First-principles data

| Compound | Case | Functional | Remark | Vertical emission energy for radiative capture of an electron by the defect in charge state +3 [eV] | Vertical photoionization energy for electron emission from charge state +2 [eV] |
|---|---|---|---|---|---|
| monoclinic hafnium oxide | V$_{O}$-F$_{O}$, on the O site with 3 Hf neighbours at a mean 2.08 Å and the O site with 3 Hf neighbours at a mean 2.08 Å, net spin 0 μB at charge +3 and 1 μB at charge +2 | HSE06 | the pair isn't bound at some charges; such energies were too low in their lab check | 0.92 | 3.53 |